Relaxed structures from a DFT study of interstitial Cu at the threading edge (a-type) dislocation in ZnO (P63mc)

They can include metastable forms and reference structures, such as a clean host or a free molecule. Learned potentials proposed many of the starting structures, and made any amorphous part.

The defect in the perfect supercell (CuO336Zn336, charge -1), relaxed in r2SCAN:
673
Lattice="17.7938 -19.6126 0 21.0291 19.6126 0 0 0 10.4225" pbc="T T T"
Zn 21.117 -12.054 0.031
Zn 24.309 -12.121 0.011
Zn 16.152 -9.308 0.003
Zn 19.411 -9.309 0.011
Zn 22.67 -9.307 0.003
Zn 3.268 1.823 0.005
Zn 6.508 1.835 0.005
Zn 5.069 4.672 0.005
Zn 8.177 4.675 0.005
Zn 15.924 -14.961 0.064
Zn 17.726 -12.044 0.072
Zn 20.148 -14.805 0.43
O 35.578 1.867 1.949
O 17.801 -17.728 1.963
O 16.152 -14.942 2.005
O 22.654 -14.946 1.982
O 11.309 -12.137 1.968
O 14.545 -12.136 1.972
O 17.789 -12.127 2.021
O 21.033 -12.146 1.996
O 24.272 -12.141 1.986
O 9.698 -9.337 1.966
O 12.933 -9.337 1.971
O 16.168 -9.335 1.98
O 19.413 -9.34 1.987
O 22.652 -9.338 1.979
O 25.887 -9.338 1.972
O 8.084 -6.539 1.964
O 11.319 -6.537 1.966
O 14.554 -6.535 1.97
O 17.793 -6.538 1.974
O 21.031 -6.537 1.972
O 24.268 -6.536 1.969
O 27.502 -6.537 1.965
O 30.736 -6.538 1.962
O 6.471 -3.74 1.966
O 9.706 -3.738 1.966
O 12.94 -3.736 1.966
O 16.177 -3.736 1.967
O 19.412 -3.736 1.967
O 22.647 -3.735 1.965
O 25.883 -3.735 1.963
O 29.116 -3.736 1.961
O 32.351 -3.738 1.96
O 1.618 -0.93 1.963
O 4.856 -0.943 1.972
O 8.092 -0.938 1.969
O 11.327 -0.935 1.966
O 14.562 -0.934 1.965
O 17.796 -0.934 1.964
O 21.029 -0.934 1.963
O 24.263 -0.933 1.962
O 27.497 -0.934 1.961
O 30.731 -0.936 1.959
O 33.966 -0.938 1.959
O 37.204 -0.938 1.962
O 3.251 1.87 1.984
O 6.479 1.867 1.982
O 9.714 1.867 1.968
O 12.948 1.868 1.965
O 16.181 1.868 1.963
O 19.413 1.869 1.962
O 22.645 1.869 1.962
O 25.877 1.869 1.961
O 29.109 1.868 1.96
O 32.344 1.868 1.96
O 8.106 4.673 1.98
O 11.338 4.672 1.969
O 14.568 4.672 1.964
O 17.798 4.672 1.962
O 21.028 4.672 1.962
O 24.257 4.672 1.962
O 27.486 4.673 1.962
O 30.715 4.674 1.965
O 33.944 4.676 1.971
O 9.716 7.474 1.971
O 12.949 7.474 1.965
O 16.181 7.474 1.962
O 19.412 7.474 1.962
O 22.643 7.474 1.961
O 25.874 7.475 1.962
O 29.105 7.475 1.964
O 11.329 10.275 1.966
O 14.562 10.274 1.963
O 17.795 10.275 1.961
O 21.028 10.275 1.961
O 24.26 10.275 1.962
O 27.493 10.276 1.963
O 16.177 13.074 1.961
O 19.411 13.076 1.96
O 22.645 13.076 1.961
O 25.878 13.076 1.963
O 17.792 15.874 1.96
O 21.029 15.878 1.961
O 24.262 15.877 1.964
O 19.5 -14.919 2.184
Zn 14.51 -15.897 2.607
Zn 17.79 -15.868 2.589
Zn 12.92 -13.069 2.602
Zn 16.15 -13.061 2.617
Zn 22.669 -13.074 2.629
Zn 11.312 -10.268 2.597
Zn 14.545 -10.265 2.607
Zn 21.038 -10.252 2.62
Zn 24.276 -10.266 2.609
Zn 27.509 -10.269 2.598
Zn 17.784 -10.235 2.635
Zn 9.701 -7.47 2.594
Zn 12.935 -7.467 2.597
Zn 16.17 -7.459 2.603
Zn 19.413 -7.459 2.606
Zn 22.652 -7.461 2.602
Zn 25.887 -7.467 2.596
Zn 29.12 -7.469 2.592
Zn 4.851 -4.671 2.592
Zn 8.089 -4.673 2.593
Zn 11.324 -4.669 2.594
Zn 14.558 -4.665 2.595
Zn 17.794 -4.665 2.597
Zn 21.031 -4.664 2.596
Zn 24.266 -4.665 2.594
Zn 27.5 -4.668 2.591
Zn 30.733 -4.67 2.589
Zn 3.233 -1.873 2.596
Zn 6.479 -1.878 2.597
Zn 9.713 -1.872 2.594
Zn 12.946 -1.868 2.593
Zn 16.179 -1.867 2.593
Zn 19.413 -1.866 2.592
Zn 22.646 -1.866 2.591
Zn 25.88 -1.866 2.59
Zn 29.113 -1.869 2.588
Zn 32.346 -1.872 2.586
Zn 35.582 -1.873 2.587
Zn 1.622 0.93 2.591
Zn 4.874 0.911 2.609
Zn 8.106 0.926 2.6
Zn 11.335 0.931 2.594
Zn 14.566 0.933 2.592
Zn 17.797 0.934 2.591
Zn 21.029 0.934 2.591
Zn 24.26 0.934 2.59
Zn 27.492 0.933 2.588
Zn 30.724 0.931 2.587
Zn 33.958 0.927 2.584
Zn 37.195 0.931 2.571
Zn 6.508 3.728 2.618
Zn 9.731 3.731 2.601
Zn 12.957 3.734 2.594
Zn 16.184 3.735 2.592
Zn 19.413 3.736 2.59
Zn 22.642 3.736 2.59
Zn 25.871 3.735 2.59
Zn 29.098 3.734 2.591
Zn 32.323 3.731 2.594
Zn 8.107 6.543 2.609
Zn 11.337 6.54 2.597
Zn 14.567 6.539 2.592
Zn 17.797 6.539 2.59
Zn 21.028 6.539 2.59
Zn 24.258 6.539 2.59
Zn 27.488 6.54 2.591
Zn 30.718 6.541 2.594
Zn 12.947 9.341 2.593
Zn 16.18 9.341 2.59
Zn 19.412 9.341 2.589
Zn 22.644 9.341 2.589
Zn 25.876 9.341 2.59
Zn 29.108 9.342 2.592
Zn 14.56 12.141 2.59
Zn 17.794 12.142 2.589
Zn 21.027 12.142 2.589
Zn 24.261 12.142 2.59
Zn 27.495 12.142 2.591
Zn 16.173 14.94 2.588
Zn 19.41 14.942 2.588
Zn 22.645 14.941 2.59
Zn 21.029 17.742 2.591
Zn 19.404 -12.995 2.711
Zn 21.141 -15.955 2.761
O 37.189 0.926 4.548
O 14.528 -15.886 4.573
O 17.787 -15.877 4.579
O 12.931 -13.072 4.578
O 16.166 -13.058 4.588
O 22.659 -13.078 4.602
O 11.317 -10.271 4.574
O 14.553 -10.269 4.584
O 17.791 -10.262 4.606
O 21.034 -10.266 4.594
O 24.269 -10.272 4.586
O 27.504 -10.272 4.575
O 9.704 -7.471 4.571
O 12.939 -7.469 4.575
O 16.174 -7.467 4.58
O 19.413 -7.469 4.583
O 22.649 -7.466 4.578
O 25.884 -7.47 4.574
O 29.118 -7.471 4.569
O 4.853 -4.669 4.569
O 8.09 -4.671 4.571
O 11.325 -4.67 4.571
O 14.56 -4.667 4.573
O 17.795 -4.668 4.574
O 21.029 -4.667 4.573
O 24.264 -4.667 4.571
O 27.498 -4.669 4.568
O 30.732 -4.671 4.566
O 3.238 -1.869 4.574
O 6.477 -1.871 4.574
O 9.712 -1.87 4.571
O 12.946 -1.868 4.57
O 16.18 -1.868 4.57
O 19.413 -1.867 4.57
O 22.645 -1.867 4.569
O 25.879 -1.867 4.567
O 29.111 -1.869 4.565
O 32.345 -1.871 4.564
O 35.58 -1.872 4.564
O 1.635 0.93 4.567
O 4.86 0.929 4.586
O 8.098 0.931 4.576
O 11.333 0.932 4.571
O 14.565 0.933 4.569
O 17.797 0.934 4.569
O 21.029 0.934 4.568
O 24.26 0.934 4.567
O 27.492 0.933 4.566
O 30.724 0.932 4.564
O 33.959 0.93 4.563
O 6.485 3.736 4.591
O 9.722 3.732 4.576
O 12.953 3.734 4.571
O 16.183 3.735 4.569
O 19.413 3.736 4.568
O 22.643 3.736 4.567
O 25.873 3.736 4.567
O 29.102 3.735 4.567
O 32.331 3.734 4.569
O 8.099 6.539 4.584
O 11.332 6.538 4.574
O 14.565 6.538 4.569
O 17.797 6.538 4.568
O 21.028 6.539 4.567
O 24.259 6.539 4.567
O 27.491 6.539 4.568
O 30.724 6.54 4.571
O 12.944 9.34 4.57
O 16.178 9.34 4.568
O 19.412 9.341 4.567
O 22.644 9.341 4.567
O 25.877 9.341 4.568
O 29.111 9.341 4.57
O 14.558 12.141 4.567
O 17.794 12.142 4.566
O 21.028 12.143 4.566
O 24.262 12.143 4.568
O 27.497 12.142 4.569
O 16.172 14.941 4.565
O 19.41 14.944 4.565
O 22.646 14.944 4.568
O 21.029 17.747 4.568
O 21.062 -15.892 4.692
O 19.413 -13.052 4.669
Zn 17.787 -17.775 5.15
Zn 19.409 -14.952 5.202
Zn 16.142 -14.939 5.161
Zn 11.307 -12.137 5.202
Zn 14.536 -12.133 5.216
Zn 17.765 -12.121 5.24
Zn 21.064 -12.121 5.233
Zn 24.287 -12.133 5.219
Zn 9.697 -9.337 5.199
Zn 12.929 -9.333 5.205
Zn 16.161 -9.326 5.217
Zn 19.415 -9.327 5.221
Zn 22.66 -9.325 5.212
Zn 25.893 -9.333 5.205
Zn 8.085 -6.538 5.198
Zn 11.319 -6.535 5.2
Zn 14.553 -6.531 5.203
Zn 17.793 -6.531 5.206
Zn 21.032 -6.53 5.205
Zn 24.27 -6.53 5.201
Zn 27.503 -6.534 5.198
Zn 30.736 -6.537 5.195
Zn 6.472 -3.742 5.199
Zn 9.707 -3.738 5.199
Zn 12.941 -3.734 5.199
Zn 16.177 -3.733 5.2
Zn 19.412 -3.732 5.2
Zn 22.648 -3.732 5.199
Zn 25.883 -3.733 5.196
Zn 29.116 -3.735 5.194
Zn 32.349 -3.738 5.193
Zn 1.618 -0.944 5.202
Zn 4.86 -0.948 5.205
Zn 8.096 -0.94 5.201
Zn 11.329 -0.936 5.199
Zn 14.563 -0.934 5.198
Zn 17.796 -0.932 5.197
Zn 21.029 -0.932 5.197
Zn 24.263 -0.932 5.195
Zn 27.496 -0.933 5.194
Zn 30.728 -0.936 5.192
Zn 33.962 -0.94 5.19
Zn 37.197 -0.942 5.189
Zn 6.484 1.858 5.208
Zn 9.719 1.863 5.202
Zn 12.95 1.867 5.198
Zn 16.181 1.868 5.197
Zn 19.413 1.869 5.196
Zn 22.645 1.869 5.195
Zn 25.876 1.868 5.194
Zn 29.108 1.867 5.193
Zn 32.34 1.863 5.192
Zn 35.575 1.854 5.198
Zn 8.115 4.671 5.206
Zn 11.341 4.671 5.2
Zn 14.569 4.671 5.197
Zn 17.798 4.672 5.196
Zn 21.028 4.672 5.195
Zn 24.258 4.672 5.195
Zn 27.486 4.672 5.195
Zn 30.714 4.671 5.196
Zn 33.941 4.671 5.2
Zn 9.722 7.476 5.206
Zn 12.951 7.474 5.199
Zn 16.182 7.474 5.196
Zn 19.412 7.474 5.195
Zn 22.643 7.474 5.195
Zn 25.874 7.474 5.196
Zn 29.105 7.474 5.197
Zn 11.331 10.276 5.199
Zn 14.563 10.274 5.196
Zn 17.795 10.275 5.195
Zn 21.028 10.275 5.194
Zn 24.26 10.275 5.195
Zn 27.493 10.275 5.197
Zn 16.176 13.074 5.194
Zn 19.41 13.075 5.194
Zn 22.644 13.075 5.195
Zn 25.879 13.075 5.196
Zn 17.79 15.872 5.192
Zn 21.027 15.874 5.194
Zn 24.264 15.872 5.198
Zn 22.692 -14.932 5.263
Zn 3.245 1.825 5.257
O 17.786 -17.816 7.128
O 16.118 -14.929 7.135
O 19.393 -14.965 7.198
O 22.671 -14.94 7.234
O 11.307 -12.136 7.179
O 14.543 -12.136 7.195
O 17.785 -12.14 7.224
O 21.062 -12.129 7.217
O 24.282 -12.137 7.198
O 9.697 -9.337 7.177
O 12.932 -9.336 7.182
O 16.17 -9.336 7.195
O 19.411 -9.338 7.199
O 22.658 -9.331 7.19
O 25.891 -9.335 7.183
O 8.084 -6.538 7.175
O 11.319 -6.537 7.177
O 14.555 -6.535 7.181
O 17.793 -6.536 7.184
O 21.03 -6.535 7.183
O 24.27 -6.532 7.179
O 27.503 -6.536 7.176
O 30.736 -6.538 7.173
O 6.471 -3.74 7.176
O 9.706 -3.739 7.176
O 12.941 -3.736 7.176
O 16.177 -3.735 7.177
O 19.412 -3.735 7.178
O 22.647 -3.734 7.176
O 25.883 -3.733 7.174
O 29.116 -3.736 7.172
O 32.35 -3.739 7.17
O 37.196 -0.953 7.166
O 1.62 -0.943 7.181
O 4.857 -0.939 7.183
O 8.094 -0.94 7.178
O 11.328 -0.936 7.176
O 14.562 -0.935 7.175
O 17.796 -0.934 7.175
O 21.029 -0.933 7.174
O 24.262 -0.933 7.173
O 27.496 -0.934 7.171
O 30.729 -0.936 7.17
O 33.963 -0.94 7.167
O 3.24 1.86 7.229
O 6.481 1.858 7.185
O 9.716 1.865 7.18
O 12.949 1.867 7.175
O 16.181 1.868 7.174
O 19.413 1.869 7.173
O 22.644 1.869 7.173
O 25.876 1.869 7.172
O 29.108 1.868 7.171
O 32.34 1.865 7.169
O 35.58 1.86 7.175
O 8.113 4.672 7.183
O 11.341 4.672 7.177
O 14.569 4.672 7.174
O 17.798 4.672 7.173
O 21.028 4.672 7.172
O 24.257 4.672 7.172
O 27.485 4.673 7.172
O 30.711 4.674 7.172
O 33.935 4.674 7.175
O 9.72 7.475 7.183
O 12.951 7.474 7.176
O 16.182 7.474 7.173
O 19.413 7.474 7.173
O 22.643 7.474 7.172
O 25.873 7.474 7.173
O 29.104 7.475 7.175
O 11.33 10.275 7.177
O 14.562 10.273 7.173
O 17.795 10.274 7.172
O 21.028 10.274 7.172
O 24.26 10.275 7.173
O 27.492 10.275 7.174
O 16.176 13.071 7.171
O 19.411 13.073 7.171
O 22.645 13.075 7.172
O 25.879 13.075 7.174
O 17.79 15.867 7.169
O 21.028 15.872 7.172
O 24.264 15.874 7.176
Zn 17.708 -15.957 7.642
Zn 19.44 -13.053 7.728
Zn 14.517 -15.883 7.794
Zn 21.033 -15.875 7.811
Zn 12.916 -13.075 7.807
Zn 16.148 -13.08 7.812
Zn 22.682 -13.07 7.839
Zn 11.312 -10.268 7.806
Zn 14.545 -10.264 7.814
Zn 17.787 -10.255 7.823
Zn 24.278 -10.263 7.815
Zn 27.51 -10.269 7.808
Zn 21.04 -10.243 7.819
Zn 9.701 -7.47 7.804
Zn 12.936 -7.466 7.807
Zn 16.172 -7.46 7.811
Zn 19.412 -7.459 7.814
Zn 22.654 -7.456 7.809
Zn 25.888 -7.465 7.807
Zn 29.12 -7.469 7.803
Zn 4.853 -4.673 7.803
Zn 8.09 -4.672 7.803
Zn 11.324 -4.669 7.804
Zn 14.558 -4.665 7.806
Zn 17.794 -4.664 7.807
Zn 21.03 -4.663 7.806
Zn 24.266 -4.663 7.804
Zn 27.5 -4.667 7.802
Zn 30.732 -4.671 7.799
Zn 3.24 -1.877 7.806
Zn 6.479 -1.876 7.806
Zn 9.714 -1.873 7.804
Zn 12.946 -1.868 7.804
Zn 16.179 -1.866 7.804
Zn 19.413 -1.865 7.803
Zn 22.646 -1.865 7.802
Zn 25.88 -1.866 7.801
Zn 29.112 -1.869 7.799
Zn 32.344 -1.872 7.797
Zn 35.575 -1.881 7.796
Zn 1.614 0.915 7.817
Zn 4.873 0.92 7.823
Zn 8.107 0.923 7.809
Zn 11.336 0.93 7.805
Zn 14.567 0.933 7.803
Zn 17.798 0.934 7.802
Zn 21.029 0.934 7.802
Zn 24.26 0.934 7.801
Zn 27.491 0.933 7.8
Zn 30.722 0.93 7.798
Zn 33.953 0.925 7.796
Zn 37.183 0.905 7.806
Zn 6.513 3.719 7.806
Zn 9.733 3.731 7.805
Zn 12.958 3.734 7.803
Zn 16.185 3.735 7.802
Zn 19.413 3.736 7.801
Zn 22.642 3.736 7.801
Zn 25.871 3.735 7.8
Zn 29.097 3.734 7.799
Zn 32.32 3.73 7.798
Zn 8.112 6.538 7.814
Zn 11.339 6.538 7.806
Zn 14.568 6.538 7.803
Zn 17.798 6.538 7.801
Zn 21.028 6.538 7.801
Zn 24.258 6.539 7.8
Zn 27.488 6.539 7.801
Zn 30.717 6.539 7.803
Zn 12.947 9.341 7.803
Zn 16.18 9.34 7.801
Zn 19.412 9.34 7.8
Zn 22.644 9.34 7.8
Zn 25.876 9.341 7.801
Zn 29.108 9.342 7.803
Zn 14.559 12.14 7.8
Zn 17.794 12.14 7.799
Zn 21.028 12.141 7.8
Zn 24.262 12.141 7.801
Zn 27.496 12.142 7.802
Zn 16.171 14.937 7.798
Zn 19.409 14.939 7.799
Zn 22.645 14.94 7.801
Zn 21.024 17.736 7.798
O 17.404 -16.031 9.638
Cu 18.264 -14.443 9.646
O 21.221 -15.907 9.796
O 12.913 -13.069 9.787
O 16.151 -13.075 9.811
O 22.668 -13.076 9.826
O 19.445 -13.021 9.822
O 11.314 -10.266 9.784
O 14.551 -10.262 9.793
O 24.269 -10.266 9.795
O 27.505 -10.27 9.786
O 17.787 -10.241 9.805
O 21.035 -10.239 9.8
O 9.703 -7.47 9.782
O 12.939 -7.467 9.785
O 16.173 -7.455 9.789
O 19.412 -7.458 9.792
O 22.651 -7.455 9.788
O 25.883 -7.467 9.785
O 29.117 -7.471 9.78
O 4.851 -4.669 9.781
O 8.091 -4.673 9.781
O 11.327 -4.671 9.782
O 14.56 -4.664 9.783
O 17.795 -4.663 9.785
O 21.03 -4.662 9.784
O 24.265 -4.663 9.782
O 27.497 -4.669 9.779
O 30.729 -4.673 9.777
O 3.236 -1.865 9.785
O 6.482 -1.878 9.784
O 9.718 -1.876 9.782
O 12.949 -1.869 9.781
O 16.181 -1.866 9.781
O 19.413 -1.865 9.781
O 22.645 -1.865 9.78
O 25.877 -1.867 9.778
O 29.108 -1.871 9.776
O 32.338 -1.878 9.774
O 35.571 -1.886 9.774
O 4.884 0.915 9.801
O 8.117 0.916 9.786
O 11.342 0.927 9.782
O 14.569 0.932 9.78
O 17.799 0.934 9.78
O 21.028 0.934 9.779
O 24.258 0.934 9.778
O 27.487 0.931 9.777
O 30.714 0.926 9.775
O 33.937 0.914 9.772
O 37.172 0.894 9.781
O 1.621 0.953 9.799
O 6.59 3.7 9.784
O 9.758 3.725 9.782
O 12.966 3.732 9.78
O 16.188 3.735 9.779
O 19.414 3.736 9.778
O 22.641 3.736 9.778
O 25.866 3.735 9.777
O 29.083 3.732 9.776
O 32.282 3.724 9.774
O 35.435 3.709 9.769
O 8.107 6.537 9.795
O 11.337 6.538 9.785
O 14.567 6.538 9.78
O 17.797 6.539 9.779
O 21.028 6.539 9.778
O 24.257 6.539 9.778
O 27.487 6.54 9.779
O 30.715 6.541 9.781
O 12.945 9.341 9.781
O 16.179 9.341 9.779
O 19.412 9.341 9.778
O 22.644 9.341 9.778
O 25.876 9.342 9.779
O 29.109 9.344 9.78
O 14.557 12.139 9.778
O 17.794 12.141 9.777
O 21.028 12.142 9.777
O 24.262 12.143 9.779
O 27.496 12.143 9.78
O 16.169 14.935 9.776
O 19.411 14.942 9.777
O 22.647 14.943 9.779
O 21.03 17.744 9.777
Zn 17.764 -17.789 10.413
Zn 11.292 -12.129 10.413
Zn 14.509 -12.12 10.419
Zn 9.693 -9.334 10.411
Zn 12.924 -9.329 10.417
Zn 25.896 -9.329 10.417
Zn 8.084 -6.54 10.409
Zn 11.318 -6.535 10.411
Zn 14.55 -6.526 10.415
Zn 17.791 -6.524 10.418
Zn 21.032 -6.523 10.417
Zn 24.273 -6.524 10.414
Zn 27.504 -6.534 10.41
Zn 30.736 -6.539 10.407
Zn 6.473 -3.747 10.411
Zn 9.708 -3.742 10.41
Zn 12.941 -3.734 10.411
Zn 16.176 -3.731 10.411
Zn 19.412 -3.729 10.412
Zn 22.648 -3.729 10.41
Zn 25.884 -3.731 10.408
Zn 29.115 -3.737 10.406
Zn 32.347 -3.743 10.404
Zn 4.865 -0.96 10.417
Zn 8.102 -0.951 10.413
Zn 33.955 -0.951 10.403
Zn 37.189 -0.97 10.407
Zn 1.615 -0.939 10.408
Zn 11.332 -0.939 10.41
Zn 14.564 -0.934 10.409
Zn 17.797 -0.931 10.409
Zn 21.029 -0.931 10.408
Zn 24.262 -0.932 10.407
Zn 27.494 -0.934 10.406
Zn 30.725 -0.94 10.404
Zn 35.555 1.839 10.39
Zn 9.73 1.859 10.412
Zn 12.956 1.866 10.41
Zn 16.184 1.869 10.408
Zn 19.413 1.87 10.407
Zn 22.644 1.87 10.407
Zn 25.873 1.869 10.406
Zn 29.102 1.866 10.405
Zn 32.328 1.858 10.404
Zn 11.364 4.673 10.415
Zn 14.577 4.672 10.41
Zn 17.801 4.672 10.408
Zn 21.027 4.673 10.407
Zn 24.253 4.673 10.407
Zn 27.475 4.673 10.408
Zn 30.683 4.675 10.411
Zn 33.858 4.68 10.419
Zn 9.73 7.48 10.416
Zn 12.955 7.476 10.411
Zn 16.184 7.474 10.408
Zn 19.413 7.474 10.407
Zn 22.642 7.475 10.406
Zn 25.871 7.476 10.407
Zn 29.098 7.478 10.409
Zn 11.332 10.277 10.411
Zn 14.563 10.274 10.408
Zn 17.796 10.274 10.406
Zn 21.028 10.275 10.406
Zn 24.259 10.276 10.407
Zn 27.491 10.276 10.408
Zn 16.175 13.07 10.406
Zn 19.411 13.073 10.405
Zn 22.645 13.075 10.406
Zn 25.878 13.075 10.408
Zn 17.787 15.861 10.405
Zn 21.028 15.872 10.406
Zn 24.263 15.874 10.409
